Crystal & Symmetry & Method & ΔHf [eV atom⁻¹] \\
\hline
Ba2SmNbO6 (barium samarium niobate) & Fm-3m & r2SCAN & -3.33 \\